Computed values

When the ZrO2–Ag3Mo interface is calculated with r2SCAN meta-GGA (remark: a learned potential made the glass), the workfunction of the detached gate metal is 4.094 eV and the unrelaxed Wad is 0.784 J m⁻².

When an orthorhombic ScAlN2(110) [wurtzite (10-10)]/X1-La2SiO5(100) junction is calculated with r2SCAN+rVV10 with HSE06 band edges, the Ev(ScAlN2) - Ev(La2SiO5) is 1.56 eV and the Ec(ScAlN2) - Ec(La2SiO5) is -0.47 eV.